Simulation summary

Compound	System	Theory	Remark	Total binding energy with respect to 2 isolated H atoms (positive = stable), Fermi level at the a-InGaZn4O7 conduction band edge [eV]
missing O atom with 2 H atoms added, near the boundary of amorphous Al2O3 on amorphous InGaZn4O7	depth in a-InGaZn4O7 = 6.4 Å, relative to interface 1	DFT (r2SCAN)	one site in one model; the passivant doesn't stay bonded at the defect; a nearby site is lower; a lower state of another sort isn't counted; includes a wider rearrangement of the stack; not checked against measurements	6.12